When (100) cleavage through a layer of substitutional Ga on Cu sites in copper in No. 225 (3.92 Ga atoms/nm² (1 per 4 primitive surface cells), charge-neutral supercell, cleaved between atomic layers 1.79 Å apart) is calculated with r²SCAN+rVV10 on r²SCAN geometries (remark: the same calculation in r2SCAN missed its lab check), the change in relaxed work of separation per Ga atom (bulk-to-surface segregation energy, negative if embrittling) is -0.48 eV and the relative change in relaxed cleavage energy compared with the pristine crystal is -7.4 %.